Computed values

olivine-type NaHoGeO₄; DFT-r2SCAN; per-axis rms displacement of Na atoms from equilibrium at 0 K: 0.064 Å; per-axis rms displacement of Ho atoms from equilibrium at 0 K: 0.031 Å; per-axis rms displacement of Ge atoms from equilibrium at 0 K: 0.036 Å; per-axis rms displacement of O atoms from equilibrium at 0 K: 0.057 Å
Zr₂SbP (space group P6₃/mmc); DFT-r2SCAN; per-axis rms displacement of Zr atoms from equilibrium at 0 K: 0.036 Å; per-axis rms displacement of Sb atoms from equilibrium at 0 K: 0.034 Å; per-axis rms displacement of P atoms from equilibrium at 0 K: 0.044 Å
MAB phase Mn2AlB2 (space group Cmmm); DFT-r2SCAN; per-axis rms displacement of Mn atoms from equilibrium at 0 K: 0.037 Å; per-axis rms displacement of Al atoms from equilibrium at 0 K: 0.047 Å; per-axis rms displacement of B atoms from equilibrium at 0 K: 0.054 Å
YScSe3 (space group Pnma); DFT-r2SCAN; per-axis rms displacement of Y atoms from equilibrium at 0 K: 0.045 Å; per-axis rms displacement of Sc atoms from equilibrium at 0 K: 0.047 Å; per-axis rms displacement of Se atoms from equilibrium at 0 K: 0.044 Å
indium disilicate (space group Fd3̄m); DFT-r2SCAN; per-axis rms displacement of In atoms from equilibrium at 0 K: 0.036 Å; per-axis rms displacement of Si atoms from equilibrium at 0 K: 0.039 Å; per-axis rms displacement of O atoms from equilibrium at 0 K: 0.050 Å
monoclinic Cu₂SiS₃ (space group Cc); DFT-r2SCAN; per-axis rms displacement of Cu atoms from equilibrium at 0 K: 0.052 Å; per-axis rms displacement of Si atoms from equilibrium at 0 K: 0.048 Å; per-axis rms displacement of S atoms from equilibrium at 0 K: 0.049 Å
B₈O (space group Cm); DFT-r2SCAN; per-axis rms displacement of B atoms from equilibrium at 0 K: 0.049 Å; per-axis rms displacement of O atoms from equilibrium at 0 K: 0.046 Å
CdI2-type magnesium chloride; r2SCAN+rVV10; per-axis rms displacement of Mg atoms from equilibrium at 0 K: 0.061 Å; per-axis rms displacement of Cl atoms from equilibrium at 0 K: 0.056 Å
erbium aluminum garnet (Er₃Al₅O₁₂); DFT-r2SCAN; per-axis rms displacement of Er atoms from equilibrium at 0 K: 0.029 Å; per-axis rms displacement of Al atoms from equilibrium at 0 K: 0.041 Å; per-axis rms displacement of O atoms from equilibrium at 0 K: 0.050 Å
BaCo2V2O8 (space group I41/acd); r2SCAN+U; per-axis rms displacement of Ba atoms from equilibrium at 0 K: 0.038 Å; per-axis rms displacement of Co atoms from equilibrium at 0 K: 0.041 Å; per-axis rms displacement of V atoms from equilibrium at 0 K: 0.038 Å; per-axis rms displacement of O atoms from equilibrium at 0 K: 0.059 Å
Li2BaSiS4 (space group I-42m); DFT-r2SCAN; per-axis rms displacement of Li atoms from equilibrium at 0 K: 0.098 Å; per-axis rms displacement of Ba atoms from equilibrium at 0 K: 0.040 Å; per-axis rms displacement of Si atoms from equilibrium at 0 K: 0.048 Å; per-axis rms displacement of S atoms from equilibrium at 0 K: 0.055 Å
perovskite rubidium cobalt fluoride; r2SCAN+U; per-axis rms displacement of Rb atoms from equilibrium at 0 K: 0.045 Å; per-axis rms displacement of Co atoms from equilibrium at 0 K: 0.040 Å; per-axis rms displacement of F atoms from equilibrium at 0 K: 0.064 Å
Li₃SmSb₂ (space group P3̄m1); DFT-r2SCAN; per-axis rms displacement of Li atoms from equilibrium at 0 K: 0.096 Å; per-axis rms displacement of Sm atoms from equilibrium at 0 K: 0.037 Å; per-axis rms displacement of Sb atoms from equilibrium at 0 K: 0.039 Å
La2ScRhO6 (space group P21/c); DFT-r2SCAN; per-axis rms displacement of La atoms from equilibrium at 0 K: 0.034 Å; per-axis rms displacement of Sc atoms from equilibrium at 0 K: 0.038 Å; per-axis rms displacement of Rh atoms from equilibrium at 0 K: 0.029 Å; per-axis rms displacement of O atoms from equilibrium at 0 K: 0.057 Å
MgRu₂O₆ (space group P3̄1m); DFT-r2SCAN; per-axis rms displacement of Mg atoms from equilibrium at 0 K: 0.054 Å; per-axis rms displacement of Ru atoms from equilibrium at 0 K: 0.033 Å; per-axis rms displacement of O atoms from equilibrium at 0 K: 0.054 Å
ilmenite-type LiAsO3 (space group R-3); DFT-r2SCAN; per-axis rms displacement of Li atoms from equilibrium at 0 K: 0.087 Å; per-axis rms displacement of As atoms from equilibrium at 0 K: 0.033 Å; per-axis rms displacement of O atoms from equilibrium at 0 K: 0.051 Å